formula & case & theory & mixing energy relative to isostructural HfZrSe4 and HfZrS4 sheets [meV atom⁻¹] \\
\hline
Hf2Zr2Se5S3 & two-dimensional crystal & PBEsol & 1.667 \\